{"formula": "Au2Cu2InSn3", "sg": "P3m1", "xc": "MACE-MPA-0 (machine-learned potential)", "remark": "doubtful: the cell and its end members may not have kept one structure", "enthalpy of mixing ΔH_mix from the P-3m1 end members AuCuSn2 and AuCuIn2 [meV atom⁻¹]": -0.676}